First-principles data

When a surface O atom (bonded to 2 Zr; accepting an H bond from N; 0.8 Å below the adsorbate-free surface's top heavy atom) beside reacted Hf(NMe2)4 (turned into C8H26HfN4 (with H2 from the slab, on O)) on ZrO2(001) (monoclinic, hydroxylated, bridging OH at 7.5 nm⁻²) (coverage 0.93 per nm²) is calculated with r2SCAN ΔSCF on r2SCAN+rVV10 geometries (remark: its lab check passed, but had no case like this; other products may be lower), the core-level O 1s binding energy (from the vacuum level of the adsorbate-free surface, calibrated to one measured line) is 534.21 eV, the core-level O 1s binding-energy shift (relative to the substrate's own line) is -0.82 eV, the initial-state part of the O 1s shift (relative to the substrate's own line) is -0.79 eV and the final-state (screening) part of the O 1s shift (relative to the substrate's own line) is -0.03 eV.
When Sn_Zn in ZnTe [F-43m] (net spin 0 μB at charge +2 and 1 μB at charge +1) is calculated with DD-r2SCAN (remark: from an extrapolated curve; such barriers missed their lab check, and real ones can be far lower), the classical capture barrier from the configuration-coordinate curves (electron capture at charge +2) is 1.41 eV.
When a Cl atom (in Cl4Ta; bonded to Ta; one of 2 alike) of the adsorbed product of the step O-H* + TaCl5 → O-TaCl4* + HCl on hydroxylated monoclinic HfO2(-111) surface (2.3 terminal OH/nm², 2.3 bridging OH/nm²) (coverage 0.76 per nm²) is calculated with PBEsol ΔSCF on r2SCAN+rVV10 geometries (remark: not checked against measurements; the product may have lower forms), the core-level Cl 2p3/2 binding-energy shift (relative to Cl bonded to Ta in gaseous TaCl5, a mean over 5 such atoms) is -2.31 eV.
We ran r²SCAN on an O atom (bonded to 3 In and 1 Zn; 2.57 Å from the defect) at an O vacancy with one H 3.7 Å away (charge -1; as H on metal; the missing O was bonded to 4 In; the metals nearest to the vacant site are Ga at 1.7 Å, In at 1.7 Å, In at 1.8 Å, In at 3.2 Å and Zn at 3.6 Å) in amorphous In-Ga-Zn oxide (In:Ga:Zn = 4:1:1) (remark: such values missed their lab check; a learned potential made the glass; it may ionize in a larger cell; metals trap two of the electrons, and in HSE06 such forms are almost never as stable as charge +1) and found that its quadrupole coupling C_Q of ¹⁷O is 1.44 MHz and its field-gradient asymmetry η is 0.60.
We ran GGA-PBEsol on Mg_Si in zinc-blende GeSi [F-43m] (ordered model, neutral, 2 unpaired electrons) (remark: rough, as its electronic state depends on the k-points) and found that its distance from Mg to Ge (the 3 nearest Ge) is 2.55 Å, its stretching force constant between Mg and Ge (the 3 nearest Ge) is 4.6 eV/Å², its distance from Mg to Ge (the 4th nearest Ge) is 2.56 Å and its stretching force constant between Mg and Ge (the 4th nearest Ge) is 5.0 eV/Å².
We ran r²SCAN on an O atom (bonded to 5 Zn; to 4 Zn without the defect; 2.47 Å from the defect) at an O vacancy holding one H (charge -1; as H on metal; the missing O was bonded to 1 In and 3 Zn; nearest metals Zn at 1.3 Å, In at 2.0 Å, Zn at 2.1 Å, Zn at 2.3 Å and Zn at 3.1 Å) in non-crystalline In-Zn oxide of metal composition In:Zn = 1:3 (remark: such values missed their lab check; a learned potential made the glass; it may ionize in a larger cell; metals trap two of the electrons, and in HSE06 such forms are almost never as stable as charge +1) and found that its quadrupole coupling C_Q of ¹⁷O is -3.03 MHz and its field-gradient asymmetry η is 0.68.
We ran HSE on the F_N–Cd_Ga center in wurtzite GaN (in its lowest form at each charge) (remark: not checked against measurements) and found that its change in formation energy at a hydrostatic volume change of -1.5% (charge +1, Fermi level at the valence band top) is 231 meV, its change in formation energy at a hydrostatic volume change of +1.5% (charge +1, Fermi level at the valence band top) is -228 meV, its change in formation energy at -2% biaxial strain in the (001) plane (charge +1, Fermi level at the valence band top) is 510 meV, its change in formation energy at +2% biaxial strain in the (001) plane (charge +1, Fermi level at the valence band top) is -404 meV, its change in formation energy at -1% strain under uniaxial stress along [100] in the most favourable orientation (charge +1, Fermi level at the valence band top) is 119 meV and its change in formation energy at +1% strain under uniaxial stress along [100] in the most favourable orientation (charge +1, Fermi level at the valence band top) is -69 meV.
When the reaction Ru(chd)(CO)3* → Ru(cyclo[CH2CHCHCHCHCH])(CO)3* + H* on Al-terminated RuAl(100) precovered with 14.9 Al per nm² (1.61 nm² cell, chd: 1,3-cyclohexadiene) is calculated with r2SCAN+rVV10//rev-vdW-DF2 (remark: the same calculation in rev-vdW-DF2 missed its lab check on clean surfaces' barriers; the layer is metastable; it binds differently on the clean surface), the energy of the transition state less that on the clean surface, both relative to the gas is 0.96 eV.
When a supported Mn_2 cluster on bare θ-TaN(0001), Ta-terminated (lowest form found, unreacted with the surface) is calculated with GGA-PBEsol (remark: the same calculation in r2SCAN+rVV10 missed its lab check; its magnetic state differs between methods), the binding energy per atom against isolated adatoms (positive if bound) is 0.19 eV, the energy to detach one atom as an isolated adatom is 0.39 eV and the binding energy per atom against free atoms (positive if bound) is 3.96 eV.
We ran r²SCAN on the v_Al–Si_Al center in wurtzite AlN (charge +1, C1 symmetry, local vibrational mode: the only one, mainly a stretch of N-Si) (remark: the ground state's spin is unsure; may lie within the host's longitudinal optical band) and found that its harmonic wavenumber is 912 cm-1.
We ran rev-vdW-DF2 on the surface reaction H2(ad) → 2 H(ad) on Mo(321) with coadsorbed C6H6 (1.8 nm⁻²) (1.67 nm² cell) (remark: not checked against measurements; it may split as it lands) and found that its reaction energy (each species adsorbed separately) is -1.14 eV.
When the reaction Al(CH3)3(g) → Al(CH3)2* + CH3* (dissociative adsorption; Al(CH3)2 goes to the Sb atom and CH3 to the Al atom) at two bonded surface atoms (bare Al and bare Sb) on adsorbate-free AlSb(110) (1.61 nm² cell) is calculated with r2SCAN+rVV10, the Bader charge of the reacting Sb atom at the transition state is -1.93 e and the Bader charge of the reacting C atom at the transition state is -0.77 e.
We ran r²SCAN on an O atom (bonded to 1 In and 2 Ga; 2.22 Å from the defect) at an O vacancy holding one H (charge -1; as H on metal; the missing O was bonded to 1 In and 2 Ga; nearest metals Ga at 1.3 Å, Ga at 1.8 Å, In at 2.4 Å, Ga at 3.1 Å and Ga at 3.6 Å) in non-crystalline In-Ga oxide of metal composition In:Ga = 1:5 (remark: not checked against measurements; a learned potential made the glass; the structure isn't a minimum in HSE06; it may ionize in a larger cell; metals trap two of the electrons, and in HSE06 such forms are almost never as stable as charge +1; without the cell's charged background, about 0.2 eV higher per unit of positive charge; with the core hole its sign may differ) and found that its initial-state O 1s binding-energy shift (relative to its element's mean in the defect-free film) is -0.68 eV and its initial-state O 1s binding-energy shift (relative to the same atom without the defect) is -0.29 eV.
We ran ωB97M-V/C-PCM//B3LYP-D4 on the aqueous oxidation of the Si-P bond of SiH2(OH)-PH2 (a cluster model of phosphorus-doped silicon) by ClO⁻ (3 further explicit waters, etchant at 1 mol/L, multistep oxidation) (remark: this method missed its lab check; the change with temperature is unreliable; only the oxidant's O transfer was searched, and its Cl transfer may be much faster) and found that its log10 of the Eyring rate per bond in s⁻¹ (80 °C, 1 mol/L of etchant) is 5.2.
We ran r2SCAN-D4/SMD//B3LYP-D4 on the aqueous cleavage of the Si-O bond of Si(OH)2F-OH by acid hydrolysis with H3O⁺ (3 further explicit waters, etchant at 1 mol/L, associative path) (remark: this method missed its lab check; the change with temperature is unreliable; probably too high, as the hydronium must stay beside the bond) and found that its log10 of the Eyring rate per bond in s⁻¹ (80 °C, 1 mol/L of etchant) is 2.3 and its log10 of the Eyring rate per bond in s⁻¹ (160 °C, 1 mol/L of etchant) is 2.4.
When the gas-phase dissociation Se(OH)(OtBu) → Se(OH) + OtBu is calculated with r2SCAN-D4//ωB97X-D3(BJ) (remark: not checked against measurements), the bond dissociation energy at 0 K is 2.37 eV.
When Si3Ge (P-4m2) with As on 0.521% of the Si sites (1.9×10²⁰ cm⁻³) (ordered alloy, periodic array of neutral dopants, site beside 2 Si and 2 Ge, at the undoped r2SCAN lattice, site symmetry mm2) is calculated with r²SCAN (remark: the same calculation in HSE06 missed its lab check; another form is close in energy, and other methods may prefer it), the change from spin-orbit coupling in the optical effective mass (undoped host with as many electrons in rigid bands) is 0.0 %.
When the oxidative addition reaction Mo(C6H6)(CO)2 + CH3CH2I → Mo(C2H5)(C6H6)I(CO)2 in the gas phase is calculated with ωB97M-V//ωB97X-D3(BJ), the Eckart tunneling factor at the highest transition state (100 °C) is 1.2, the Eckart tunneling factor at the highest transition state (200 °C) is 1.1, the Eckart tunneling factor at the highest transition state (300 °C) is 1.1 and the Eckart tunneling factor at the highest transition state (400 °C) is 1.
When the attack of aqueous F⁻, accompanied by NH4⁺, on SiGe (modeled by the GeH(SiH3)2-SiH3 cluster) with rupture of the Ge–Si bond (3 further explicit waters, etchant at 1 mol/L, its parts already together, direct path with no adduct) is calculated with ωB97M-V/SMD//B3LYP-D4 (remark: this method missed its lab check), the Gibbs energy of the reactant complex relative to the separated reactants (25 °C) is 27.6 kJ/mol, the Gibbs energy of the first transition state relative to the separated reactants (Ge-F forms, Ge-O forms and Ge-Si breaks, 25 °C) is 174.7 kJ/mol, the Gibbs energy of the intermediate relative to the separated reactants (with the bond broken and a new group on the center, 25 °C) is 172.2 kJ/mol, the Gibbs energy of the second transition state relative to the separated reactants (H transfer, 25 °C) is 172.3 kJ/mol and the Gibbs energy of the product complex relative to the separated reactants (25 °C) is 51.5 kJ/mol.
When a Ge-centred dangling bond with Si₂Ge back-bonds near the SiO2/Si0.5Ge0.5(001) interface with Si0.5Ge0.5 at its own relaxed lattice constant (0.5 Å into the Si0.5Ge0.5 from interface 2, total charge 0, reaction: Ge• + HF → Ge-F + H) is calculated with RPBE (remark: one path at one site in one model; not checked against measurements), the reaction energy from separated reactants to separated products is 1.35 eV.
We ran LAK on r2SCAN geometries on an In atom (neighbours O at 2.07, 2.12, 2.12, 2.18 and 2.18 Å; nearest metal Zn at 2.91 Å; 4.66 Å from the defect) at an O vacancy with one H 3.4 Å away (charge 0; as H on metal; the missing O was bonded to 1 Ga and 3 Zn; the metals nearest to the vacant site are Zn at 1.8 Å, Ga at 1.8 Å, Zn at 2.9 Å, Zn at 3.4 Å and Zn at 3.4 Å) in a-InGaZnO (In:Ga:Zn = 1:1:2) (remark: not checked against measurements; a learned potential made the glass; the isotropic part lacks core polarization; this form is never the stable one in HSE06) and found that its isotropic ¹¹⁵In hyperfine coupling is 42.5 MHz, its principal ¹¹⁵In hyperfine value (smallest in size) is 39.6 MHz, its principal ¹¹⁵In hyperfine value (middle in size) is 40.2 MHz and its principal ¹¹⁵In hyperfine value (largest in size) is 47.6 MHz.
When Re_Hf in zircon-type HfSiO4 is calculated with r²SCAN, the distance from the Re atom to its nearest neighbour, O (charge 0) is 2.05 Å, the displacement of the Re atom from the lattice site (charge 0) is 0.33 Å, the distance from the Re atom to its nearest neighbour, O (charge -1) is 2.11 Å, the displacement of the Re atom from the lattice site (charge -1) is 0.00 Å, the distance from the Re atom to its nearest neighbour, O (charge -2) is 2.11 Å and the displacement of the Re atom from the lattice site (charge -2) is 0.61 Å.
When the Si_Hf–N_O center in HfZrO4 [Pc] (polar orthorhombic phase, Hf and Zr in alternate (001) planes, charge +2, spin 1/2, on the O site with 2 Hf and 2 Zr at a mean 2.19 Å, about C1 symmetry, nucleus: Zr with 6 O at 2.00 to 2.17 Å and 1 N at 2.39 Å, 2.39 Å from the atom with the most spin) is calculated with DD-PBE0 on HSE06 geometries, the quadrupole coupling eQVzz/h of ⁹¹Zr is 34.8 MHz and the net spin on the atom (in its Voronoi cell) is -0.005 electrons.
When a Ga atom (bonded to 4 O; 3.65 Å from the defect) at interstitial H (charge -1; as H on metal; nearest metals Zn at 1.6 Å, Zn at 1.7 Å, In at 3.1 Å, In at 3.4 Å and Zn at 3.4 Å) in amorphous In-Ga-Zn oxide (In:Ga:Zn = 5:1:6) is calculated with r²SCAN (remark: not checked against measurements; a learned potential made the glass; usually not the lowest form at this charge; includes a lasting rearrangement of the glass; without the cell's charged background, about 0.2 eV higher per unit of positive charge; with the core hole its sign may differ), the initial-state Ga 1s binding-energy shift (relative to its element's mean in the defect-free film) is 0.16 eV and the initial-state Ga 1s binding-energy shift (relative to the same atom without the defect) is 0.25 eV.